DFT results

crystal, case, functional, remark, desorption energy [eV]
otherwise clean (2×4)-reconstructed (001) surface of GaP with mixed dimers, "reaction CH3* → CH3(g) (desorption of a radical) at a surface Ga atom, an adjacent P free of adsorbates, cell area 2.36 nm²", r²SCAN+rVV10, not checked against measurements, 1.36
4H-SiC(11-20) with H on all other sites, "reaction CH3* → CH3(g) (desorption of a radical) at a surface Si atom, neighbouring C capped by H, 1.07 nm² simulation cell", rev-vdW-DF2//r²SCAN+rVV10, not checked against measurements, 3.72
otherwise clean GaAs(110), "reaction H* → H(g) (desorption of a radical) at a surface Ga atom, a neighbouring As bears nothing, 1.35 nm² cell", HSE06-D3(BJ)//r²SCAN+rVV10, not checked against measurements, 1.51
AlN(0001)-(2×2):H with N adatoms, "reaction H* → H(g) (desorption of a radical) at a surface N adatom, 1.00 nm² surface cell", RPBE//r²SCAN+rVV10, not checked against measurements, 4.92
otherwise clean InP(110) surface, "reaction CH3* → CH3(g) (desorption of a radical) at a surface In atom, an adjacent P free of adsorbates, cell area 1.47 nm²", HSE06-D3(BJ)//r²SCAN+rVV10, not checked against measurements, 1.09
GaN(000-1) with co-adsorbed H on surrounding sites, "reaction C2H5* → C2H5(g) (desorption of a radical) at a surface N atom, 0.75 ML H coverage, H on an adjacent N, 1.05 nm² surface cell", r²SCAN+rVV10, not checked against measurements, 3.58
otherwise H-covered diamond(111), "reaction CH3* → CH3(g) (desorption of a radical) at a surface C atom, a neighbouring C bears H, 0.88 nm² cell", rev-vdW-DF2//r²SCAN+rVV10, not checked against measurements, 3.67